First-principles data

When Sr$_2$MgAu$_4$Zn$_3$ (space group P$\bar{4}$m2) is calculated with r2SCAN, the interband ε$_2$ at 3 eV is 4.4 and the interband ε$_2$ at 5 eV is 4.7.